At the DFT (r2SCAN) level, an Er5Si3/zinc oxide (0001) Schottky junction shows an interface energy E_int of -4.38 J/m2.

According to DFT (r2SCAN), Yb3Si5 on AlP(001) has an interface energy E_int of 0.04 J/m2.

According to DFT (r2SCAN), a niobium nitride/β-Ga2O3 (100) Schottky junction has an interface energy E_int of 0.02 J/m2.

According to DFT (r2SCAN), Ho on AlN(0001) has an interface energy E_int of 0.07 J/m2.

According to DFT (r2SCAN), a dysprosium/aluminum nitride (10-10) Schottky junction has an interface energy E_int of -0.44 J/m2.

According to DFT (r2SCAN), Yb3Si5 on F-terminated diamond(001) has an interface energy E_int of -3.23 J/m2.

According to DFT (r2SCAN), a La4Rh3/AlGaSb2 (110) Schottky junction has an interface energy E_int of -0.88 J/m2.

According to DFT (r2SCAN), Yb3Ge5 on Ge(001) has an interface energy E_int of 0.61 J/m2.

At the DFT (r2SCAN) level, ErBi on GaN(0001) shows an interface energy E_int of 0.43 J/m2.

According to DFT (r2SCAN), an Er5Ga3/gallium nitride (0001) Schottky junction has an interface energy E_int of -0.35 J/m2.

According to DFT (r2SCAN), PtSn2 on GaN(10-10) has an interface energy E_int of 1.38 J/m2.

At the DFT (r2SCAN) level, MoN on Cd2SeTe(110) shows an interface energy E_int of 0.76 J/m2.

According to DFT (r2SCAN), a PtSn2/indium phosphide (100) Schottky junction has an interface energy E_int of 0.75 J/m2.

According to DFT (r2SCAN), a Fe5Si3/silicon (111) Schottky junction, with P segregated at the interface has an interface energy E_int of 1.19 J/m2.

At the DFT (r2SCAN) level, LuSi on GaN(0001) shows an interface energy E_int of 0.48 J/m2.

At the DFT (r2SCAN) level, a TaCo3/gallium nitride (000-1) Schottky junction shows an interface energy E_int of 2.01 J/m2.